Computed values

r2SCAN predicts that Bi2O(SO4)2 [P-1] has an elastic stiffness constant C44 of 21.6 GPa, an elastic stiffness constant C55 of 22.2 GPa, an elastic stiffness constant C66 of 19.3 GPa, an elastic stiffness constant C14 of -3.5 GPa, an elastic stiffness constant C15 of 0.1 GPa and an elastic stiffness constant C16 of -5.6 GPa.

r2SCAN predicts that BaAg5Sn7 [Imm2] has a per-atom electron population of the occupied Ba(5p) states of 6.0, a centroid of the occupied Ba 5p PDOS (E_F = 0) of -14.07 eV, a per-atom electron population of the occupied Ag(4d) states of 9.8, a centroid of the occupied Ag 4d PDOS (E_F = 0) of -5.14 eV, a per-atom electron population of the occupied Sn(5s) states of 1.7 and a centroid of the occupied Sn 5s PDOS (E_F = 0) of -6.98 eV.

r2SCAN+U predicts that CrSnO4 [C2/m] has an elastic stiffness constant C46 of 5.1 GPa.

r2SCAN+U gives LiNiCo2F8 [Cmmm] an unscreened free-carrier plasma energy ħω_p of 0.40 eV, a lowest bare plasma energy over all polarisations of 0.26 eV, an energy of the lowest plasmon mode of 0.39 eV, an interband threshold energy E_ib of 1.74 eV, a width Δ(ħω) of the transparency band above the plasmon of 1.35 eV and a fraction of incident sunlight absorbed by an opaque specimen of 93 %.